{"formula": "ordered TaSnS3.5Se0.5", "sg": "P3m1", "xc": "rVV10", "density of states within about 0.4 eV of the Fermi energy [states/eV per atom]": 0.336}